Computed values

CsLiZr2S4 [R-3m] by GGA-PBE => net spin moment 0.00 μB per atom
CaAcTeI₃(001) surface [P2₁/m] by r²SCAN+rVV10 => surface energy per unit area 0.11 J m⁻²
ZnInIO6 [P312], (0001) surface by band alignment in G0W0 (on r²SCAN's bands) => IP (G0W0, most stable surface) 9.81 eV, EA (G0W0) 6.99 eV
Al₂CO [Pmc2₁] by HSE06+D3 => cell volume per atom 10.8 A^3/atom
ScCuSn(10-12) surface [P6₃mc] by RPBE => hydrogen adsorption energy calculated with the RPBE functional -0.65 eV
EuRhIn₂ [Cmcm] by r²SCAN => largest atomic magnetic moment 6.73 μB, μ0M 0.88 T, magnitude of the spin polarization at the Fermi level 39 %, E(lowest non-FM order) − E(FM) 6 meV per magnetic atom
KSiBO₄ [I-4] by HSE => calculated bandgap energy 7.19 eV
KIr₂B₂ [I4/mmm] by r²SCAN => net spin moment 0.00 μB per atom
HfPd2 [I4/mmm], (001) surface by r²SCAN => surface energy per unit area 1.70 J m⁻²
TlCaF₃ [R3c] by r²SCAN => ΔEf -3.27 eV atom⁻¹
Zn₃S₂Cl₂ [C2] by r²SCAN => cell volume per atom 22.0 A^3/atom
LiNdSe₂ [I4₁/amd] by r²SCAN+rVV10 (remark: 4f levels left out) => calculated bandgap energy 1.84 eV
Ge junction formed by a 0.012 s drive-in at 830 °C from a 60 nm layer with 1×10²⁰ cm⁻³ As into a background doping of 1×10¹⁷ cm⁻³ Ga by VASP (r²SCAN) with the Fermi model => active doping level at the surface 3.68 10¹⁹ cm⁻³
LaGaGe [I4₁md] by r²SCAN => net spin moment 0.00 μB per atom
ordered Cs₀.₅Li₀.₅Br [P4/nmm] by an optimally tuned hybrid (PBE-based, with a spin-orbit correction) => calculated band gap indirectness (E_dir − Eg) from the optimally tuned hybrid 0.17 eV
CoSi2 on Si, type B, 1/3 B in plane 1, doped to 2 × 10²⁰ cm⁻³ by VASP (PBE) => depth at which the Fermi level lies in the slab's own bands 0.00 eV, common logarithm of the n-contact specific contact resistance -8.33 Ω cm², base-10 logarithm of the contact resistivity to p-type material -9.02 Ω cm²
Ca₂MgTeO₆ [P2₁/c] by r²SCAN => cell volume per atom 11.7 A^3/atom
Li₂PbZnO₄ [Pc] by r²SCAN+rVV10 => net spin moment 0.00 μB per atom
LiSbO3 [R-3] by the study of doping limits (r²SCAN, against HSE06's band edges) => n-type doping limit below the conduction band minimum -0.02 eV
AcNiGe₂ [Cmcm] by r²SCAN => cell volume per atom 20.7 A^3/atom
ZrNiSi [F-43m] by r²SCAN => ΔEf -0.88 eV atom⁻¹
isolated Si atom in bulk Al subjected to +0.7 GPa at 155 °C by VASP (PBE) (remark: positive pressure is hydrostatic tension) => Eb(solute–vacancy) 0.0785 eV, solute relaxation volume -2.65 Å3, attempt frequency (ν*) 2.40 THz, log10 impurity diffusivity [cm^2/s] -14.74
NV⁻ in diamond with cap Ge and back Ge at (+2, +1.2, +2)% strain by ΔSCF r²SCAN with Berry-phase dipoles => z-axis Stark dipole moment 1.76 D
MoS2, doped with 10^15.7 cm⁻³ As, grown at 675 °C with anion share 1 by VASP (PBEsol with hybrid band edges) (remark: in holes, at the solubility limit) => log10 doping limit (cm⁻³) 12.59
Co2HfSi [Fm-3m] by r²SCAN => calculated bandgap energy 0.00 eV
sulvanite-type Cu₃NbTe₄ by HSE => calculated Eg (direct) 2.03 eV
HfO2: polar orthorhombic HfO2 with 2 La and 2 H added, and 2 Hf and 1 O removed, in charge state −2, structure 23cb43 by our DFT code (PBEsol) => total energy change from the initial state -4.57 eV
Mg₂Au₃PaO₆ [P6₃/mcm] by r²SCAN => cell volume per atom 14.1 A^3/atom
CoPS [P213] by r²SCAN => cell volume per atom 13.2 A^3/atom
RhTaF₈ [P-1] by r²SCAN+rVV10 => cell volume per atom 13.6 A^3/atom
Pt₅InAs [P4/mmm] by r²SCAN => ΔEf -0.40 eV atom⁻¹
ZnSnCl6 [P312] by r²SCAN+rVV10 => net spin moment 0.00 μB per atom